r2SCAN gives a nanosheet of ordered W₀.₅Mo₀.₅Te₂ (+2% uniaxial strain along a shortest lattice vector) an ionization potential of 4.85 eV.